free-standing (111) slab of polar orthorhombic (Pca21) HfO$_2$ with 3 cation layers, polar axis: c, cell area: 45 Å², adsorbed H$_2$O: 4 per face, H⁺ moved from positive to negative face: 1 by r²SCAN+rVV10 (remark: not checked against measurements) => γ$_{surf}$ (mean of both faces, relative to the crystal and free H2O at 0 K) -0.3 J/m^2, E$_{rel}$ w.r.t. monoclinic P21/c bulk and H$_2$O(g) at 0 K -98.1 meV per cation, polymorph energy of the bulk from which the slab was cut, measured from the monoclinic (P21/c) bulk 44.8 meV per cation, energy change per cell on H$_2$O uptake, relative to the bare film (negative if favourable) -11.131 eV
free-standing (210) slab of antipolar orthorhombic (Pbca) ZrO$_2$ with 5 cation layers, indexing cell: 10.1 × 5.3 × 5.1 Å, adsorbates: none by r²SCAN+rVV10 (remark: not checked against measurements) => γ$_{surf}$ (mean of both faces) 2.0 J/m^2, total energy relative to the bulk m-phase (P21/c) 931.7 meV per cation, polymorph energy of the bulk from which the slab was cut, measured from the monoclinic (P21/c) bulk 21.0 meV per cation, vacuum-level difference ΔE$_{vac}$ between the two sides (absolute value) 0.11 eV
vacuum-separated Hf$_{0.5}$Zr$_{0.5}$O$_2$ (100) slab containing 6 cation planes and constructed from the nonpolar orthorhombic structure (space group Pbcn), clean film at a biaxial strain of +3%, Hf planes alternating with Zr planes, indexed to a 4.9 × 5.7 × 5.2 Å bulk cell by LDA on r²SCAN+rVV10 geometries (remark: not checked against measurements) => γ$_{surf}$ (mean of both faces, relative to the equally strained crystal) 1.8 J/m^2, relative energy (unstrained monoclinic P21/c bulk taken as zero) 827.9 meV per cation, E$_{rel}$ of the parent bulk at equal strain (ref. unstrained bulk m-phase, P21/c) 246.2 meV per cation, vacuum-level difference ΔE$_{vac}$ between the two sides (absolute value) 0.00 eV